Calculations on a 6-atom Fe cluster on monolayer 1T-PtSe2 with r2SCAN+rVV10 (remark: this method missed its lab check; reactions weren't searched for, so a lower one may exist) yield an energy of a surface-bond-breaking form relative to the ground-state intact form of -6.82 eV. Calculations on Nb_5 on hydroxylated m-HfO2(-111) (2.3 terminal and 2.3 bridging OH groups per nm²) with r2SCAN+rVV10 (remark: this method missed its lab check; reactions weren't searched for, so a lower one may exist) yield an energy of a surface-bond-breaking form relative to the ground-state intact form of -2.60 eV.